Calculated properties

Ni4 Ru1 Zr1 [F-43m, cubic] was studied in r2SCAN (remark: metallic, and in good metals electrons carry most of the heat), where its K/μ equals 2.05, its speed of sound (longitudinal) equals 5.97 km/s, its transverse wave speed c_T equals 3.25 km/s, its mean sound velocity v_m equals 3.62 km/s, its Θ_D equals 463 K and its lower limit of lattice thermal conductivity equals 1.3 W m⁻¹ K⁻¹.

Mn1 Pt1 Te4 [C2/m, monoclinic] was studied in r2SCAN+rVV10 (remark: metallic, and in good metals electrons carry most of the heat), where its K/μ equals 1.90, its speed of sound (longitudinal) equals 3.11 km/s, its transverse wave speed c_T equals 1.73 km/s, its mean sound velocity v_m equals 1.93 km/s, its Θ_D equals 194 K and its lower limit of lattice thermal conductivity equals 0.42 W m⁻¹ K⁻¹.

Within r2SCAN, Al2 Fe7 Sc3 [R-3m, rhombohedral] (remark: metallic, and in good metals electrons carry most of the heat) is found to have a K/μ of 1.55, a speed of sound (longitudinal) of 6.18 km/s, a transverse wave speed c_T of 3.64 km/s, a mean sound velocity v_m of 4.04 km/s, a Θ_D of 491 K and a lower limit of lattice thermal conductivity of 1.3 W m⁻¹ K⁻¹.

Within r2SCAN+U, B1 Fe2 Ga1 O5 [Pbam, orthorhombic] is found to have a K/μ of 2.97, a speed of sound (longitudinal) of 7.10 km/s, a transverse wave speed c_T of 3.42 km/s, a mean sound velocity v_m of 3.85 km/s, a Θ_D of 534 K and a lower limit of lattice thermal conductivity of 1.7 W m⁻¹ K⁻¹.